{"formula": "LaAg2Al2(100) surface", "sg": "I4/mmm, No. 139", "case": "6.7 Å thick", "xc": "SOGGA", "electronic DOS in a window of about ±0.2 eV centered on the Fermi energy [states/eV per atom]": 0.770}